Simulation summary

monoclinic O7 Ti2 Tl2 (space group C2/m); r²SCAN; density: 6.374 g/cm³; mean distance to the nearest neighbour: 1.899 Å; lattice constant a: 6.657 Å; lattice constant b: 9.316 Å; lattice constant c: 5.272 Å; β of the conventional cell: 100.8 °